TaTlO3 in P4mm; r²SCAN; E_f -2.40 eV per atom
TlTaS3 in Pnma; r2SCAN+rVV10; net magnetic moment μ 0.00 Bohr magnetons per atom